First-principles data

Compound	Symmetry	Functional	Remark	Result
BiGaO3	Pcca	r2SCAN+rVV10	-	density-of-states mass of the electrons 0.35 mₑ; density-of-states mass of the holes 2.48 mₑ; electrons' least distance to the next band, among the states near their edge 1.64 eV; electron mass in the lightest direction 0.33 mₑ; electron mass in the heaviest direction 0.38 mₑ; distance from the electrons' edge to the other spin's 0.00 eV
Tm5Pt4	Pnma	DFT-r2SCAN	4f moments left out	net moment 0.00 μB per atom